DFT results

compound  symmetry  system  method  result
Ag2AuIn  P4/mmm  -  PET-OMAD-S (machine-learned potential)  atomic volume 17.8 A^3/atom
cubic MgTiRhIn  No. 216  -  PET-OMat-S+D3(BJ) (machine-learned potential)  incompressibility 130 GPa
rhombohedral MgCu2Se2  No. 166  -  DFT (PBEsol)  G_Hill 30.92 GPa; polycrystalline Young's modulus (Hill) 81.84 GPa; elastic stiffness constant C11 115.7 GPa; elastic stiffness constant C12 56.72 GPa; elastic stiffness constant C13 45.05 GPa
orthorhombic Sn2Se  No. 63  at 2 GPa  optB86b-vdW  atomic volume 30.7 A^3/atom
orthorhombic WAg3  No. 47  -  SG4  wavenumber of the lowest-lying optical phonon at the Brillouin zone centre (negative if imaginary) 56.19 1/cm
In3GaAlSb5  R3m  -  hybrid DFT (HSE06)  computed E_g (direct) 0.286 eV
orthorhombic Sc3Sb2S  No. 71  -  DFT (PBEsol)  θ_D^el 348.5 K
orthorhombic InAl3P3Sb  No. 25  +1.5% biaxial strain in the (001) plane  DD-PBE0  computed E_g 1.59 eV